First-principles data

With transition-state theory on HSE06-D3(BJ)//r2SCAN+rVV10, we obtain for the reaction O-Mo(NMe2)3* + H2O → O-Mo(NMe2)2(OH)* + HNMe2 (co-reactant's ligand exchange; following O-H* + Mo(NMe2)4 → O-Mo(NMe2)3* + HNMe2; the grafted Mo is bonded to one O of the surface) on α-cristobalite SiO2(101) with 4.9 single silanols per nm² (1.63 nm² cell) (remark: r2SCAN+rVV10 missed its lab check on barriers; a lower path may exist; the products lie above the transition state) a log10 of the reaction rate per free site in s⁻¹ from the gas at 1 Torr and 100 °C of 4.1, a log10 of the reaction rate per free site in s⁻¹ from the gas at 1 Torr and 200 °C of 3.4, a log10 of the reaction rate per free site in s⁻¹ from the gas at 1 Torr and 300 °C of 3.0, a log10 of the reaction rate per free site in s⁻¹ from the gas at 1 Torr and 400 °C of 2.7, a log10 of the rate constant in s⁻¹ from the adsorbed state at 100 °C of 7.8 and a log10 of the rate constant in s⁻¹ from the adsorbed state at 200 °C of 8.6.